| Compound | System | Theory | Remark | Wiberg bond order between the central In and the leaving Sb | IAO-derived charge of the indium center [e] | Leaving Sb atom charge (IAO) [e] |
|---|---|---|---|---|---|---|
| intermediate in the aqueous cleavage of the In-Sb bond of In(OH)2(H2O)-SbH2 (a cluster model of InSb) by acid hydrolysis with H3O⁺ | 3 further explicit waters, etchant at 1 mol/L, hydrolysis; at this point: with the bond whole and no new group other than water on the metal | ωB97M-V/SMD//B3LYP-D4 | - | 0.68 | 1.43 | 0.62 |
| first intermediate in HCl-induced In–Sb bond rupture in water for an InCl2(H2O)–SbH2 cluster representing InSb | 3 further explicit waters, etchant at 1 mol/L, its parts already together, a path on which the metal first binds the new group; at this point: with the bond whole and a new group other than water on the metal | ωB97M-V/SMD//B3LYP-D4 | - | 0.98 | 0.82 | 0.15 |
| first transition state in the aqueous oxidation of the In-Sb bond of InCl2(H2O)-SbH2 (a cluster model of InSb) by H2O2 | 3 further explicit waters, etchant at 1 mol/L, multistep oxidation; at this point: Sb-O forms, O-O breaks and 3 H transfers | ωB97M-V/SMD//B3LYP-D4 | probably too high, as this functional overestimates saddles with a long O-O bond | 0.90 | 0.97 | 0.35 |
| TS2 (In(OH)2(H2O)-SbH2 + HCl, In–Sb cleavage, InSb cluster model, aq.) | 3 further explicit waters, etchant at 1 mol/L, its parts already together, a path on which the metal first binds the new group; at this point: 3 H transfers | ωB97M-V/SMD//B3LYP-D4 | - | 0.78 | 1.23 | 0.40 |
| TS2 (InCl2(H2O)-SbH2 + HBr, In–Sb cleavage, InSb cluster model, aq.) | 3 further explicit waters, etchant at 1 mol/L, its parts already together, a path on which the metal first binds the new group; at this point: H transfer | ωB97M-V/SMD//B3LYP-D4 | - | 0.81 | 0.89 | 0.48 |
| the third transition state in the aqueous oxidation of the In-Sb bond of InCl2(H2O)-SbH2 (a cluster model of InSb) by H2O2 | 3 further explicit waters, etchant at 1 mol/L, multistep oxidation; at this point: In-Sb breaks | ωB97M-V/SMD//B3LYP-D4 | the vibrations don't confirm a saddle | 0.18 | 1.29 | 0.86 |